We ran r²SCAN with HSE06 band edges on the V_In defect in 2H-CuInO₂ (remark: further charges may be stable) and found that its unpaired electrons (charge -2) is 1 and its unpaired electrons (charge -3) is 0.00.
We ran r²SCAN+rVV10 with HSE06 band edges on the Pb_Bi defect in orthorhombic Bi₂Se₂S (No. 62) (site 4c at 0.01 0.25 0.17) and found that its transition level above valence band (+1/-1) is 0.29 eV and its transition level below conduction band (+1/-1) is 1.25 eV.